triclinic AlAu₃O₆ in P1̄ by DFT-LDA → computed direct band gap 0.926 eV
trigonal BaBiSbO₆ in P312, on the lattice of BaBiAsO6 by HSE06 hybrid DFT → computed direct band gap 4.107 eV